Formula & Symmetry & System & Method & Remark & Result \\
\hline
(0001) face of ruthenium with 25% of its hcp hollows filled by oxygen in a 2×2 superstructure & - & N atom (in C2H6N; bonded to 2 C, and to 2 Ru of the surface) of the adsorbed product of the step Hf(NMe2)4 → Hf(NMe2)3* + NMe2*, adsorbed at an areal density of 0.99/nm² & RPBE ΔSCF on r2SCAN+rVV10 geometries & not checked against measurements; the product may have lower forms & N 1s CLS (reference: N bonded to 2 C and Hf in gaseous Hf(NMe2)4, adsorbate-free surface WF added) 0.75 eV \\
V_O in a-In-Zn-O (In:Zn = 5:1) & - & 174-atom supercell, sample 7 & DD-PBE0 + transition-state theory with r2SCAN prefactors & a learned potential made the glass; not checked against measurements; the highest saddle's energy is only estimated; corrected for the glass's own relaxation & lg(D / cm² s⁻¹) at 100 °C for q = +2 -13.9; lg(D / cm² s⁻¹) at 200 °C for q = +2 -11.2; lg(D / cm² s⁻¹) at 300 °C for q = +2 -9.5; lg(D / cm² s⁻¹) at 400 °C for q = +2 -8.3 \\
zinc-blende ZnS(110), with one H2S for each top Zn, a third of them split into SH and H & - & - & r2SCAN on r2SCAN+rVV10 geometries & the surface is metastable, as it has a lower form & ε$_{∞}$,zz at the centre of a thin slab (z along the slab normal) 5.5 \\
Br substituting for one Si atom at a depth of 5.3 Å in Si-terminated ZrSi$_{2}$(021) & - & axes c < a < b & BEEF-vdW on rescaled rev-vdW-DF2 geometries & the same calculation in rev-vdW-DF2 missed its lab check on pure metals & energy to replace one silicon atom with bromine, referred to gaseous HBr less half a molecule of H$_{2}$ and to solid silicon 1.97 eV \\
hydroxylated monoclinic HfO$_{2}$($\bar{1}$11) with terminal and bridging OH densities of 2.3 and 2.3 nm⁻² respectively & - & band of the rock of CH3 bonded to C (mixed with the twist of CH2 bonded to C and S; C-C stretch of CH3 bonded to C; the higher in wavenumber of 2 such; 2 modes per cell) at the reacting site after the step OH* + EtSH → SEt* + H2O, cell area 1.3 nm² & r2SCAN+rVV10 & not checked against measurements; the product may have lower forms & out-of-plane IR intensity per cell 1.0 km/mol \\
gas-phase dissociation Hdmap → (CH3)2NCH2CHCH3 + OH & - & parent molecule: 1-dimethylamino-2-propanol & ωB97M-V//ωB97X-D3(BJ) & not checked against measurements & ΔE$_{diss}$(0 K) 4.12 eV \\
gas-phase reaction ZrCl4(NH2Me) → ZrCl4 + MeNH2 & - & - & ωB97M(2)//PBE0-D3(BJ) & not checked against measurements & bond dissociation enthalpy at 298 K 107.3 kJ mol⁻¹ \\
clean RuAl(110) & - & surface Ru atom (bonded to 6 Al and 4 Ru, and to F of the adsorbate; 0.1 Å above the adsorbate-free surface's top heavy atom; one of 3 alike) beside reacted WF6 (split into F4W (on Al and Ru) and 2 × F (on Al and Ru)), adsorbed at an areal density of 1.00/nm² & r2SCAN on r2SCAN+rVV10 geometries & other products may be lower & net Bader charge of the ruthenium atom in the ground state -1.58 e; Bader charge on Ru in the core-hole state, including the charge of the hole -1.42 e; max–min spread in initial-state Ru 3d5/2 chemical shifts among like atoms 0.21 eV \\
Ru_i in amorphous Si$_{2}$N$_{2}$O & - & in charge state 0, mean value across supercells & DD-PBE0 on r2SCAN geometries & not checked against measurements; a learned potential made the glass; the guest binds to a flaw of the glass in some cells & diffusion barrier for 10 Å of travel starting at the global-minimum site 2.93 eV \\
TaCoB$_{2}$ & Pnma, no. 62 & r²SCAN meta-GGA geometry, axes labelled c, a, b from longest to shortest & HSE06 + Boltzmann transport with a constant mean free path & the same calculation in r2SCAN missed its lab check & apparent charge-carrier density from the modulus of the mean Hall constant at 295 K 0.614 ×10²² cm⁻³; Hall mobility μ$_{H}$ at 295 K per nanometer of mean free path 2.77 cm² V⁻¹ s⁻¹ \\
the reaction NbCl5(g) + 13/2 SiH3Cl(g) → NbSi2(s) + 5/4 SiCl4(g) + 13/4 SiH2Cl2(g) + 13/2 H2(g) & - & - & r2SCAN+rVV10//rev-vdW-DF2 & this method missed its lab check, putting depositions too far uphill & ΔE$_{elec}$ of reaction -2.73 eV; Δ$_{r}$G at 200 °C, p$_{i}$ = 1 bar for every gas -4.33 eV; Δ$_{r}$G at 300 °C, p$_{i}$ = 1 bar for every gas -4.62 eV; Δ$_{r}$G at 400 °C, p$_{i}$ = 1 bar for every gas -4.92 eV \\
CoSi & P2$_{1}$3, no. 198 & freestanding 0.42-nm-diameter nanowire oriented along the [110] direction, 8 atoms per unit cell, composition Co$_{4}$Si$_{4}$ & DFT-r2SCAN & not checked against measurements; partly reconstructed from the ideal cut; magnetic here, unlike the bulk, perhaps spuriously & energy per atom relative to the bulk crystal at 0 K 1.612 eV per atom; surface excess energy based on nominal area at 0 K 2.55 J/m^2 \\
low-density amorphous InGaZnO$_{4}$ (5.24 g/cm³) & - & Zn atom (bonded to 4 O; 3.69 Å from the defect) at an O vacancy (charge +2; the missing O was bonded to 1 In, 2 Ga and 1 Zn; nearest metals Ga at 1.9 Å, Ga at 2.0 Å, Zn at 2.1 Å, In at 2.5 Å and Zn at 3.7 Å) & DFT-r2SCAN & not checked against measurements; a learned potential made the glass; includes a lasting rearrangement of the glass; without the cell's charged background, about 0.2 eV higher per unit of positive charge; with the core hole its sign may differ & initial-state ΔBE(Zn 1s) vs. the Zn mean in the defect-free film 0.19 eV; initial-state ΔBE(Zn 1s) vs. the same atom without the defect 0.57 eV \\
V_O near the interface of orthorhombic Hf$_{0.5}$Zr$_{0.5}$O$_{2}$ with its (100) face on amorphous SiO$_{2}$ & - & 2.1 Å into the amorphous SiO2 from interface 2, at a site bonded to 2 Si, Fermi level at the VBM of orthorhombic Hf0.5Zr0.5O2, against O2 molecules & DFT-HSE06 & one site in one model; not converged with the cell's size; not checked against measurements & ΔE$_{f}$, charge state +2 2.24 eV \\
initially bare C-type (bixbyite) In$_{2}$O$_{3}$(111) after HBr adsorption to a surface coverage of 5.1 per square nanometer & - & 1.78 nm² surface cell & HSE06//r2SCAN+rVV10 & a rebuilt layer, which a real surface needn't reach & modification-induced vacuum level shift, measured against the potential deep inside the slab 1.29 eV \\
TS(OsO$_{4}$ + NH$_{3}$ → OsO$_{2}$(NH$_{2}$O)(OH), gas-phase addition) & - & on the singlet potential energy surface & ωB97X-D3(BJ) & - & length of the breaking H–N bond 1.09 Å; H-N Mayer bond order (breaking bond) 0.79; r(H–O) for the bond being formed 1.46 Å; Mayer's bond order for the nascent hydrogen-oxygen bond 0.23; r(N–O) for the bond being formed 1.76 Å; Mayer's bond order for the nascent nitrogen-oxygen bond 0.55 \\